Within PET-OMAD-S (machine-learned potential), Nb₈Cu₃Ag (space group I4mm) is found to have a heat of formation of 0.1 eV per atom.

Within r²SCAN-L, NiCN₂ (space group Cmcm) is found to have a largest atomic spin magnetic moment of 1.306 Bohr magnetons.